Calculated properties

WC run on Si2GeN4 in P21/m finished: hole conductivity effective mass (directional harmonic mean) = 1.082 mₑ
DFT (LDA) run on PbZrNAs in P3m1, at 2 GPa finished: atomic volume = 21 Å³/atom